DFT results

According to DFT-r2SCAN, silver thioaluminate in I4̄2d, no. 122 (remark: a coarse k-mesh leaves it low) has an electronic permittivity εel of 5.2.
As measured, CuInS2 (I-42d) has an electronic permittivity of 6.3 (298 K, from refractive index squared). According to DFT-r2SCAN, copper indium disulfide in I4̄2d, no. 122 (remark: a coarse k-mesh leaves it low) has an electronic permittivity εel of 8.3.
At the DFT-HSE06 level, ZnSnSb2 in I-42d (remark: a coarse k-mesh leaves it low) shows an electronic permittivity εel of 11.8.